- K3MnSc3Te8 in No. 166: r2SCAN+rVV10 cell volume per atom 33.0 A^3/atom
- CuU3O10 in No. 2: DFT-r2SCAN abs(m_spin) on Cu (SOC) 0.67 μB
- HfPd4Al3 in No. 166: DFT-r2SCAN (ρλ)_max (worst transport axis) 12.0 ×10⁻¹⁶ Ω m²
- Ag2AsSe3 in No. 44: r2SCAN+rVV10 C11 115 GPa, C12 38.9 GPa, C13 55.6 GPa, C22 62.6 GPa, C23 36.8 GPa, C33 40.1 GPa